Calculated properties

Q: What does r2SCAN give for IrBH (001) (P4/nmm, tetragonal)?
A: The vacuum work function is 6.24 eV.

Q: What does r2SCAN give for Zr2Fe3Co (11-23) (R-3m, rhombohedral)?
A: The vacuum work function is 3.87 eV.

Task: estimate the r2SCAN result for Sc3Ni7B2 (10-11) (R-3m, rhombohedral) (NM calculation).
Answer: vacuum work function 3.42 eV

Task: estimate the r2SCAN result for the (210) surface of NiPtSi (Pnma) (no spin).
Answer: vacuum work function 5.13 eV

Task: estimate the r2SCAN result for rock-salt InAs (311) (Fm-3m, cubic).
Answer: vacuum work function 4.75 eV
In experiments on InAs (zincblende, F-43m), the work function is 4.55 eV.

Q: What does r2SCAN give for the (100) surface of WPt3 (Pmmn)?
A: The vacuum work function is 5.37 eV.

Q: What does r2SCAN give for Hf6Os4Au3 (001) (I4/mmm, tetragonal)?
A: The vacuum work function is 4.75 eV.

Q: What does r2SCAN give for Zr3Ta2Ga3C (103) (P4/mmm, tetragonal)?
A: The vacuum work function is 3.72 eV.

Task: estimate the r2SCAN result for Lu2InSi2 (100) (P4/mbm, tetragonal).
Answer: vacuum work function 4.00 eV

Task: estimate the r2SCAN result for the (112) surface of HfGe2 (Pmmn).
Answer: vacuum work function 4.27 eV

Q: What does r2SCAN give for NbZn2Al (112) (P4/mmm, tetragonal)?
A: The vacuum work function is 4.27 eV.

Task: estimate the r2SCAN result for TiFe (110) (Pm-3m, cubic) (NM calculation).
Answer: vacuum work function 4.53 eV